DFT results

Within DFT (r2SCAN), a neutral Co antisite on the Pd site (next to 5 Co, 3 Ni and 5 Pd) in Co<sub>3</sub>Pd<sub>2</sub>Ni<sub>5</sub> (Cm) (30-atom cell, from the pure elements) is found to have a formation energy of 0.06 eV.

Within DFT-PBEsol, Mg<sub>3</sub>WRh<sub>4</sub> (I4/mmm) (remark: without LO-TO splitting) is found to have a maximum zone-center phonon frequency (no LO-TO splitting) of 352 cm⁻¹.

A neutral Zn vacancy defect in AcZn<sub>2</sub>PN<sub>4</sub> (I-42m) (32-atom cell, from the pure elements) was studied in r²SCAN+D4, where its formation energy equals 2.77 eV.

In<sub>7</sub>GaSe<sub>6</sub>S<sub>2</sub> (Pm) was studied in r²SCAN+D3(BJ), where its lattice constant a equals 6.843 Å, its unit cell dimension b equals 3.947 Å and its c-axis lattice parameter equals 16.74 Å.

Within DFT-PBEsol, the (11-20) surface of Cs2KI3 (P-3m1) (7.9 Å film) is found to have an ionisation energy of 5.07 eV.

Within DFT-PBEsol, ZrCuGa (Pnma) is found to have an electronic DOS in a window of about ±0.4 eV centered on the Fermi energy of 0.695 states/eV per atom.

the LaAuGe(11-20) surface (P-6m2) (11.0 Å film) was studied in N12, where its electronic DOS in a window of about ±0.2 eV centered on the Fermi energy equals 0.646 states/eV per atom.

A neutral S vacancy defect (site 7 of 7) in TiMo<sub>3</sub>S<sub>7</sub>Se (Pm) (24-atom cell) was studied in GFN1-xTB (tight binding) (remark: doubtful: it relaxed to a cell whose proportions differ from the given one's by over 8%), where its electronic DOS in a window of about ±0.4 eV centered on the Fermi energy equals 0.476 states/eV per atom.

Within hybrid DFT (HSE06), NaSbSeS (P2/m) is found to have a theoretical band gap of 1.30 eV.

the BaCuSi(11-20) surface (P-6m2) (8.2 Å film) was studied in DFT (r2SCAN), where its mean nearest-neighbor separation equals 2.629 Å, its distance between the top and bottom atomic planes of the slab equals 6.598 Å and its closest atom–atom distance equals 2.272 Å.

the HgGa<sub>2</sub>Po<sub>4</sub>(101) surface (I-42m) (16.5 Å film) was studied in DFT-PBEsol, where its ionisation energy equals 4.58 eV.

the SrRuGe<sub>3</sub>(100) surface (I4mm) (13.3 Å film) was studied in HISS, where its electronic DOS in a window of about ±0.2 eV centered on the Fermi energy equals 0.399 states/eV per atom.

CoNiAs (P-62m) was studied in DFT-PBEsol, where its electronic DOS in a window of about ±0.2 eV centered on the Fermi energy equals 0.764 states/eV per atom.

the K<sub>2</sub>Pd<sub>2</sub>CoS<sub>4</sub>(110) surface (Fmmm) (7.9 Å film) was studied in DFT (r2SCAN), where its net magnetization equals 0.26 μB/atom.

A nanosheet of PdSnSe<sub>4</sub> (C2/m) (1 layer) was studied in rVV10, where its formation energy from the elements equals -0.15 eV/atom.

Within DFT-PBEsol, the (110) surface of PtNi2CuAl4 (P4mm) (8.2 Å film) is found to have a WF of 4.76 eV.